DFT results

monoclinic CsCoPO4 by r2SCAN+U => total magnetic moment per atom 0.11 μB/atom
monoclinic C4H9NO2 (C2/c) by r2SCAN+rVV10 => minimum hydrogen–nitrogen bond distance d_min 1.04 Å, minimum carbon–hydrogen bond distance d_min 1.09 Å, minimum carbon–oxygen bond distance d_min 1.25 Å, minimum carbon–nitrogen bond distance d_min 1.50 Å